Simulation summary

Bi2Al4O9 (Pbam) by DFT (r2SCAN) -> density 6.21 g/cm³, energy above competing phases -28 meV/atom, cohesive energy 5.63 eV/atom; vs experiment: density 6220 kg/m³, or 6.22 g/cm³
Pb(N3)Br (Pnma) by r2SCAN+rVV10 -> density 5.93 g/cm³, energy above competing phases 277 meV/atom, cohesive energy 3.86 eV/atom
Sr3CaTl2N2 (Amm2) by rev-vdW-DF2 -> density 6.15 g/cm³, energy above competing phases 21 meV/atom, states at Fermi level 0.40 per eV per atom
ReAlSi (I4mm) by DFT (r2SCAN) -> density 9.92 g/cm³, cohesive energy 5.78 eV/atom
Cs5TaCu2P4 (P21/c) by DFT (r2SCAN) -> density 4.47 g/cm³, cohesive energy 3.23 eV/atom
MgHgO2 (R-3m) by r2SCAN+rVV10 -> density 8.12 g/cm³, energy above competing phases 1 meV/atom, cohesive energy 3.80 eV/atom
Na2ZnGeSe4 (I-4) by r2SCAN+rVV10 -> density 4.04 g/cm³, energy above competing phases 20 meV/atom, cohesive energy 3.21 eV/atom
Zr6OsBi2 (P-6) by DFT (r2SCAN) -> density 9.20 g/cm³, energy above competing phases 91 meV/atom, cohesive energy 5.55 eV/atom, states at Fermi level 0.69 per eV per atom
MgBC (P63/mmc) by DFT-PBEsol -> density 3.00 g/cm³, states at Fermi level 0.17 per eV per atom
AgCuS (Cmcm) by DFT (r2SCAN) -> density 6.14 g/cm³, energy above competing phases 12 meV/atom, cohesive energy 3.42 eV/atom; vs experiment: density 6.26 g/cm³ (stromeyerite, calculated from X-ray cell)
Y2ScGa6 (P6/mmm) by DFT (r2SCAN) -> density 5.88 g/cm³, energy above competing phases 28 meV/atom, cohesive energy 3.95 eV/atom, states at Fermi level 0.38 per eV per atom
Bi2Po2Te (P-3m1) by rev-vdW-DF2 -> density 8.64 g/cm³, energy above competing phases 11 meV/atom